With r2SCAN meta-GGA, we obtain for Sc2CoNiGa10 (space group P4/mmm, no. 123) a wavelength (dip in reflectance) of 740 nm and a reflectance (dip in reflectance) of 55 %.
Calculations on BaNi3 (space group P63/mmc, no. 194) with r2SCAN meta-GGA yield a wavelength (dip in reflectance) of 480 nm and a reflectance (dip in reflectance) of 47 %.
Calculations on ScTaRuIr (space group F-43m, no. 216) with r2SCAN meta-GGA yield a wavelength (dip in reflectance) of 720 nm and a reflectance (dip in reflectance) of 45 %.
Calculations on Y3NbPd12 (space group P4/mmm, no. 123) with r2SCAN meta-GGA yield a wavelength (dip in reflectance) of 550 nm and a reflectance (dip in reflectance) of 50 %.
Calculations on Fe3Ni (space group Fm-3m) with r2SCAN meta-GGA yield a wavelength (dip in reflectance) of 420 nm and a reflectance (dip in reflectance) of 50 %.
With r²SCAN+rVV10, we obtain for Y6Pt2Te3S (space group C2/m, no. 12) a wavelength (dip in reflectance) of 720 nm and a reflectance (dip in reflectance) of 18 %.
With r2SCAN meta-GGA, we obtain for MgAg2Ga (space group P63/mmc, no. 194) a wavelength (dip in reflectance) of 480 nm and a reflectance (dip in reflectance) of 57 %.
Calculations on CaMgAuIn (space group C2/m, no. 12) with r2SCAN meta-GGA yield a wavelength (dip in reflectance) of 660 nm and a reflectance (dip in reflectance) of 57 %.